Calculated properties

Task: estimate the HSE06 hybrid DFT result for an O vacancy with added N near the interface of amorphous ZrO2 on amorphous SiO2 (1.2 Å into the amorphous ZrO2 from interface 1) (remark: one site in one model; the defect moves or rebonds away from this site; a lower structure may be missing; not checked against measurements).
Answer: passivation reaction energy referenced to N2 molecules, with the Fermi level at mid-gap of amorphous ZrO2 (negative = exothermic) 2.43 eV and reaction energy for passivating the defect with NH3 and liberating 3/2 H2, Fermi level at the middle of the amorphous ZrO2 band gap (exothermic negative) 3.54 eV